DFT results

r2SCAN+DMFT at 600 K with a fixed double counting, paramagnetic, with an assumed rate for phonons gives Nb2Co3Sn2 [R3m] (double counting: fixed, bands: r2scan, kelvin: 600) a ρ(T = 600 K) calculated within DMFT of 297 micro-ohm cm.
r2SCAN+DMFT at 600 K with a fixed double counting, paramagnetic, with an assumed rate for phonons gives Li3Mn3Sn2 [C2/m] (double counting: fixed, bands: r2scan, kelvin: 600) a ρ(T = 600 K) calculated within DMFT of 290 micro-ohm cm and a Seebeck coefficient S of the paramagnetic phase at T = 600 K from DMFT of 3 uV/K.
r2SCAN+DMFT at 600 K, paramagnetic, with an assumed rate for phonons predicts that Sr2NiRh3O8 [R-3m] (double counting: following, bands: r2scan, kelvin: 600) (remark: with mostly assumed scattering) has a ρ(T = 600 K) calculated within DMFT of 1253 micro-ohm cm and a thermoelectric power calculated within DMFT at 600 K of 55 uV/K.
r2SCAN+DMFT at 600 K with a fixed double counting, paramagnetic, with an assumed rate for phonons predicts that TiVFe4Si2 [R-3m] (double counting: fixed, bands: r2scan, kelvin: 600) (remark: with mostly assumed scattering) has a ρ(T = 600 K) calculated within DMFT of 198 micro-ohm cm.
r2SCAN+DMFT at 600 K with a fixed double counting, paramagnetic, with an assumed rate for phonons gives Fe3Se [Pmmn] (double counting: fixed, bands: r2scan, kelvin: 600) a ρ(T = 600 K) calculated within DMFT of 178 micro-ohm cm and a Seebeck coefficient S of the paramagnetic phase at T = 600 K from DMFT of -1 uV/K.
r2SCAN+DMFT at 600 K with a fixed double counting, paramagnetic, with an assumed rate for phonons gives V2Fe4GeSi [P4/mmm] (remark: with mostly assumed scattering) a ρ(T = 600 K) calculated within DMFT of 151 micro-ohm cm.
r2SCAN+DMFT at 600 K with a fixed double counting, paramagnetic, with an assumed rate for phonons predicts that Co2Ni3As2 [Ibam] (remark: with mostly assumed scattering) has a ρ(T = 600 K) calculated within DMFT of 75 micro-ohm cm.
r2SCAN+DMFT at 600 K with a fixed double counting, paramagnetic, with an assumed rate for phonons predicts that Fe5Ge6Te6 [P-3m1] (double counting: fixed, bands: r2scan, kelvin: 600) has a ρ(T = 600 K) calculated within DMFT of 302 micro-ohm cm and a Seebeck coefficient S of the paramagnetic phase at T = 600 K from DMFT of 17 uV/K.
r2SCAN+DMFT at 600 K, paramagnetic, with an assumed rate for phonons predicts that SrLaRu2O6 [Pmn2_1] (double counting: following, bands: r2scan, kelvin: 600) has a ρ(T = 600 K) calculated within DMFT of 217 micro-ohm cm.
r2SCAN+DMFT at 600 K with a fixed double counting, paramagnetic, with an assumed rate for phonons gives gupeiite (Fe3Si) (double counting: fixed, bands: r2scan, kelvin: 600) a ρ(T = 600 K) calculated within DMFT of 162 micro-ohm cm and a Seebeck coefficient S of the paramagnetic phase at T = 600 K from DMFT of -12 uV/K.
r2SCAN+DMFT at 600 K with a fixed double counting, paramagnetic, with an assumed rate for phonons predicts that Fe3Al [I4/mmm] (double counting: fixed, bands: r2scan, kelvin: 600) has a ρ(T = 600 K) calculated within DMFT of 171 micro-ohm cm and a Seebeck coefficient S of the paramagnetic phase at T = 600 K from DMFT of -14 uV/K.
r2SCAN+DMFT at 600 K, paramagnetic, with an assumed rate for phonons gives Ba4ScCrMo2O12 [R-3m] (double counting: following, bands: r2scan, kelvin: 600) a ρ(T = 600 K) calculated within DMFT of 518 micro-ohm cm and a thermoelectric power calculated within DMFT at 600 K of -45 uV/K.
r2SCAN+DMFT at 600 K with a fixed double counting, paramagnetic, with an assumed rate for phonons gives hexagonal Mn3Sn [P6_3/mmc] a ρ(T = 600 K) calculated within DMFT of 207 micro-ohm cm and a Seebeck coefficient S of the paramagnetic phase at T = 600 K from DMFT of 6 uV/K.
r2SCAN+DMFT at 600 K with a fixed double counting, paramagnetic, with an assumed rate for phonons predicts that Mn3As [Cmcm] (double counting: fixed, bands: r2scan, kelvin: 600) has a ρ(T = 600 K) calculated within DMFT of 232 micro-ohm cm and a Seebeck coefficient S of the paramagnetic phase at T = 600 K from DMFT of -8 uV/K.
r2SCAN+DMFT at 600 K with a fixed double counting, paramagnetic, with an assumed rate for phonons predicts that MnFe3Ga [P2_1/m] has a ρ(T = 600 K) calculated within DMFT of 142 micro-ohm cm and a Seebeck coefficient S of the paramagnetic phase at T = 600 K from DMFT of -4 uV/K.
r2SCAN+DMFT at 600 K with a fixed double counting, paramagnetic, with an assumed rate for phonons predicts that CoPt8 [I4/mmm] (double counting: fixed, bands: r2scan, kelvin: 600) (remark: with mostly assumed scattering) has a ρ(T = 600 K) calculated within DMFT of 20 micro-ohm cm and a thermoelectric power calculated within DMFT at 600 K of -1 uV/K.
r2SCAN+DMFT at 600 K with a fixed double counting, paramagnetic, with an assumed rate for phonons predicts that Ca4Mn4Sn3Sb [P4mm] (double counting: fixed, bands: r2scan, kelvin: 600) has a ρ(T = 600 K) calculated within DMFT of 1036 micro-ohm cm and a Seebeck coefficient S of the paramagnetic phase at T = 600 K from DMFT of -55 uV/K.
r2SCAN+DMFT at 600 K with a fixed double counting, paramagnetic, with an assumed rate for phonons predicts that Mn2NiAl2B2 [P2/m] (double counting: fixed, bands: r2scan, kelvin: 600) (remark: with mostly assumed scattering) has a ρ(T = 600 K) calculated within DMFT of 190 micro-ohm cm.
r2SCAN+DMFT at 600 K with a fixed double counting, paramagnetic, with an assumed rate for phonons predicts that Fe3CoSi4 [P3] (double counting: fixed, bands: r2scan, kelvin: 600) has a ρ(T = 600 K) calculated within DMFT of 411 micro-ohm cm.
r2SCAN+DMFT at 600 K with a fixed double counting, paramagnetic, with an assumed rate for phonons predicts that FeGe2 [I4/mcm] has a ρ(T = 600 K) calculated within DMFT of 70 micro-ohm cm.
r2SCAN+DMFT at 600 K with a fixed double counting, paramagnetic, with an assumed rate for phonons predicts that Ta4Co25 [I-43m] has a ρ(T = 600 K) calculated within DMFT of 85 micro-ohm cm.
r2SCAN+DMFT at 600 K with a fixed double counting, paramagnetic, with an assumed rate for phonons gives TbFe4As3 [C2/m] (double counting: fixed, bands: r2scan, kelvin: 600) a ρ(T = 600 K) calculated within DMFT of 233 micro-ohm cm.
r2SCAN+DMFT at 600 K with a fixed double counting, paramagnetic, with an assumed rate for phonons predicts that Y2MnCo3 [R-3m] (double counting: fixed, bands: r2scan, kelvin: 600) has a ρ(T = 600 K) calculated within DMFT of 124 micro-ohm cm and a Seebeck coefficient S of the paramagnetic phase at T = 600 K from DMFT of 0.0 uV/K.
r2SCAN+DMFT at 600 K, paramagnetic, with an assumed rate for phonons predicts that CoAlO2 [R-3m] (double counting: following, bands: r2scan, kelvin: 600) has a ρ(T = 600 K) calculated within DMFT of 231 micro-ohm cm and a thermoelectric power calculated within DMFT at 600 K of -1 uV/K.